- hydroxylated bixbyite Y2O3(111), with 3.1 bridging OH per nm², reaction O-H* + Y(MeCp)3 → O-Y(MeCp)2* + MeCpH (first ligand exchange), 1.94 nm² cell: RPBE//r2SCAN+rVV10 (remark: not checked against measurements) E_ads of the unreacted molecule (negative = bound) 0.46 eV, overall reaction energy, from separated reactants to separated products 0.23 eV, overall reaction energy at the best site found, separated reactants to separated products -0.04 eV, energy of the adsorbed products relative to the separated reactants, before desorption 0.70 eV, product desorption energy -0.48 eV
- 4H-silicon carbide, Cl_C–B_Si pair, ground-state structure at each charge state q: DFT-r2SCAN (remark: not checked against measurements) charge-state transition level (0/+1) referenced to the VBM 2.09 eV, pressure coefficient of the (+1/0) transition level relative to the valence band maximum 5 meV/GPa, shift per unit pressure of the (+1/0) trap depth measured from the conduction band edge, EC − ET -3 meV/GPa
- rupture of the Ge–N bond of GeF3-NH2 (a molecular model of the oxidised surface of germanium nitride) by the OH⁻ anion in water, microsolvated by 3 extra waters, 1 mol/L etchant, associative route, not the most favorable path found: r2SCAN-D4/SMD//B3LYP-D4 (remark: this method missed its lab check) Gibbs free energy barrier at 25 °C (largest rise from the reactants or any preceding minimum) 48.9 kJ/mol
- short-circuited Ru(0001)/Hf0.5Zr0.5O2(111)/Ru(0001) capacitor with a polar Pca2_1 film, 6 cation planes thick, ordered alloy, hcp Ru strained to fit the film, abrupt single-domain model, polarization counted from cubic fluorite, with Sn in place of all the outermost cations at its top interface, polarized toward the top interface: RPBE on r2SCAN+rVV10 geometries (remark: the same calculation in HSE06 missed its lab check) conduction-band offset from the electrode Fermi level (P away from the interface) 1.65 eV, electron barrier Φe at the interface with positive bound polarization charge 1.96 eV, hole Schottky barrier height with polarization pointing away from the interface 2.51 eV, depth of the valence-band maximum below the electrode Fermi level (P toward the interface) 2.21 eV
- bare Ge(100), with buckled dimers (p(2×2)), band of the N-C stretch of CH3 bonded to N (mixed with the N-C stretch of CH2 bonded to C and N; rock of CH3 bonded to C; the highest in wavenumber of 3 such; one mode per cell) at the reacting site after the step Hf(NEtMe)4 → Hf(NEtMe)3* + NEtMe*, 1.3 nm² cell: r2SCAN+rVV10 (remark: the product may have lower forms) average length of the bonds undergoing the stretching vibration 1.443 Å, axial component of the bond's Cartesian interatomic force constant 21.0 eV/Å², participation of the named motion in the band 40 %
- Nb2O5 glass, one triplet O2 molecule, at one cell's bottleneck, in a ring of 6 Nb and 6 O atoms, centred 2.33 Å from the nearest atom of the undisturbed glass, closest contact O to O 2.57 Å: r2SCAN+rVV10 (remark: not checked against measurements; a learned potential made the glass; bonds of the glass change; the search can miss sites where the gas takes an electron or reacts) Ea for permeation (highest transition state on the easiest route through the glass vs. the free gas) 0.38 eV, migration energy Em (deepest site to the peak of the lowest-barrier path across the glass) 0.78 eV, zero-point contribution to the permeation barrier 0.04 eV
- adsorbate-free Co(0001), reaction InMe3 → InMe2* + Me* (dissociative adsorption), 0.84 nm² supercell: r2SCAN+rVV10 (remark: not checked against measurements) reaction energy with the separated reactants as the zero of energy, to the product -2.52 eV, E_rxn at the most stable site found (product vs. separated reactants) -2.60 eV
- initially bare Mo(100), then modified (added F: 5.1 per nm²), recoil ejection of Mo from the surface, kick along the outward normal to the Mo atom, which has 9 Mo-Mo and 1 Mo-F bonds to the surface and lies 1.48 Å below the highest atom, 0.79 nm² cell at 0 K, one trajectory after a recoil of 7.082 eV: r2SCAN molecular dynamics E_kin,⊥ of the Mo atom at 178.55 fs 0.55 eV, E_kin,⊥ of the Mo atom at 230.73 fs 0.38 eV